Simulation summary

1. MoN3TaW (P-6): MACE-MPA-0 (machine-learned potential) volume 11 A^3/atom
2. ScBi2FeO6 (R3), -1% biaxial strain in the (0001) plane: DFT (PBE) volume 13 A^3/atom
3. CrInO3 (R3c), +1% biaxial strain in the (11-20) plane: PET-OMat-S (machine-learned potential) volume 12 A^3/atom
4. B1 magnesium selenide, +1.5% uniaxial strain along [110]: GW (G0W0@PBE) calculated VBM–CBM gap 2.7 eV [experimental value: unstrained MgSe (zinc blende, F-43m): band gap 4.05 eV (300 K)]
5. CaF2-type Ga2Pt, -0.8% biaxial strain in the (001) plane: vdW-DF-cx (remark: without LO-TO splitting) highest-frequency Γ mode without LO–TO splitting 167 cm-1
6. Cd6SeTe5 (Cm): PBE+D3 effective mass of electrons 0.06 m₀
7. GeSi (P63/mmc), at 2 GPa: DFT (r2SCAN) volumetric mass density 4.819 g/cm^3, ⟨dNN⟩ 2.591 Å, minimum distance from Si to any other atom 2.591 Å
8. zinc-blende aluminum monophosphide (F-43m): GFN1-xTB (tight binding) volume 21 A^3/atom